Calculated properties

When CoNiGe₂ [Pmc2₁, no. 26] (+3.38% shear deformation between [100] and [010]) is calculated with MACE-MPA-0 (machine-learned potential), the strain energy is 4.307 meV/atom and the shear stress τ is 3.014 GPa.
We ran revPBE on a sheet of MoPtS4 and found that its DOS near EF (about ±0.2 eV) is 0.732 states/eV per atom.